r²SCAN gives the zirconium oxide Zr3O2 (space group R-3c, #167) a ρ(300 K) for 8 nm × 8 nm wire (r2SCAN, SOC-corrected where applicable) of 104.6 uOhm cm, a τ_Drude (300 K, r2SCAN, SOC-corrected where applicable) of 27.6 fs, an electrical resistivity due to phonon scattering at 77 K in the Ziman approximation, using r2SCAN with any correction for spin-orbit interaction of 8.61 uOhm cm, a r2SCAN plasma energy including any spin-orbit correction of 1.61 eV, a relative increase in electron-phonon resistivity with temperature at 300 K in r²SCAN (spin-orbit correction included, if any) of 0.390 % per K and a ρ_max/ρ_min over crystal directions of 1.38.

r²SCAN predicts that intermetallic Ni2Cu4Ga6Al3 (space group P4/mmm, #123) (spin-orbit: if heavy) has a ρ(300 K) for 8 nm × 8 nm wire (r2SCAN, SOC-corrected where applicable) of 16.8 uOhm cm.

r²SCAN predicts that intermetallic Cu4ZnAl (space group Amm2, #38) (spin-orbit: if heavy) has a ρ(300 K) for 8 nm × 8 nm wire (r2SCAN, SOC-corrected where applicable) of 12.2 uOhm cm.

r²SCAN gives Sc4SiSe3 (space group I4/mmm, #139) (spin-orbit: if heavy) a ρ(300 K) for 8 nm × 8 nm wire (r2SCAN, SOC-corrected where applicable) of 30.5 uOhm cm.

r²SCAN predicts that rock-salt ZrN (spin-orbit: if heavy) has a ρ(300 K) for 8 nm × 8 nm wire (r2SCAN, SOC-corrected where applicable) of 20.8 uOhm cm.

r²SCAN predicts that the lithium titanium nitride LiTi3N4 (space group Pm-3m, #221) (spin-orbit: if heavy) has a ρ(300 K) for 8 nm × 8 nm wire (r2SCAN, SOC-corrected where applicable) of 32.2 uOhm cm.

the Boltzmann equation for a metal (on r²SCAN's electron-phonon coupling, with PBEsol's spin-orbit correction) predicts that the platinum selenide Pt2Se3 (space group R-3m, #166) has a ρ(300 K) for 8 nm × 8 nm wire (r2SCAN, SOC-corrected where applicable) of 57.5 uOhm cm, a τ_Drude (300 K, r2SCAN, SOC-corrected where applicable) of 14.1 fs, a ρ_max/ρ_min over crystal directions of 19.22 and a lowest principal resistivity ρ_min at 300 K (phonon scattering only) of 41.53 uOhm cm.

r²SCAN gives the scandium titanium boride Sc2Ti3B10 (space group P6/mmm, #191) (spin-orbit: if heavy) a ρ(300 K) for 8 nm × 8 nm wire (r2SCAN, SOC-corrected where applicable) of 23.4 uOhm cm.

r²SCAN gives Sc5As4Se (space group Immm) a ρ(300 K) for 8 nm × 8 nm wire (r2SCAN, SOC-corrected where applicable) of 33.6 uOhm cm, a τ_Drude (300 K, r2SCAN, SOC-corrected where applicable) of 24.6 fs, an electrical resistivity due to phonon scattering at 77 K in the Ziman approximation, using r2SCAN with any correction for spin-orbit interaction of 1.76 uOhm cm, a r2SCAN plasma energy including any spin-orbit correction of 3.35 eV, a relative increase in electron-phonon resistivity with temperature at 300 K in r²SCAN (spin-orbit correction included, if any) of 0.389 % per K and a r2SCAN electrical resistivity anisotropy ratio (max/min, including any SOC correction) of 1.33.

r²SCAN predicts that Cr9C7N2 (space group P-6m2, #187) (spin-orbit: if heavy) has a ρ(300 K) for 8 nm × 8 nm wire (r2SCAN, SOC-corrected where applicable) of 12.8 uOhm cm.

r²SCAN gives Nb5S4 (space group I4/m) a ρ(300 K) for 8 nm × 8 nm wire (r2SCAN, SOC-corrected where applicable) of 89.9 uOhm cm, a τ_Drude(300 K) of 5.1 fs, an electrical resistivity due to phonon scattering at 77 K in the Ziman approximation, using r2SCAN with any correction for spin-orbit interaction of 15.37 uOhm cm, a plasma energy ħω_p (r2SCAN) of 3.07 eV, a relative increase in electron-phonon resistivity with temperature at 300 K in r²SCAN (spin-orbit correction included, if any) of 0.369 % per K and a r2SCAN electrical resistivity anisotropy ratio (max/min, including any SOC correction) of 1.61.

r²SCAN gives the strontium cobalt silicide SrCoSi3 (space group I4mm, #107) (spin-orbit: if heavy) a ρ(300 K) for 8 nm × 8 nm wire (r2SCAN, SOC-corrected where applicable) of 37.4 uOhm cm.

r²SCAN predicts that the magnesium zirconium nitride Mg2ZrN2 (space group P-3m1, #164) has a ρ(300 K) for 8 nm × 8 nm wire (r2SCAN, SOC-corrected where applicable) of 25.0 uOhm cm, a τ_Drude (300 K, r2SCAN, SOC-corrected where applicable) of 18.3 fs, an electrical resistivity due to phonon scattering at 77 K in the Ziman approximation, using r2SCAN with any correction for spin-orbit interaction of 1.01 uOhm cm, a r2SCAN plasma energy including any spin-orbit correction of 4.01 eV, a relative increase in electron-phonon resistivity with temperature at 300 K in r²SCAN (spin-orbit correction included, if any) of 0.471 % per K and a r2SCAN electrical resistivity anisotropy ratio (max/min, including any SOC correction) of 6.84.

r²SCAN predicts that the vanadium carbide V2C (space group Pnma, #62) (spin-orbit: if heavy) has a ρ(300 K) for 8 nm × 8 nm wire (r2SCAN, SOC-corrected where applicable) of 70.4 uOhm cm.

r²SCAN gives the niobium gallium silicide NbGaSi (space group I41/amd, #141) (spin-orbit: if heavy) a ρ(300 K) for 8 nm × 8 nm wire (r2SCAN, SOC-corrected where applicable) of 42.1 uOhm cm.

r²SCAN predicts that Mo2SiP (space group P-6m2, #187) (spin-orbit: if heavy) has a ρ(300 K) for 8 nm × 8 nm wire (r2SCAN, SOC-corrected where applicable) of 28.2 uOhm cm.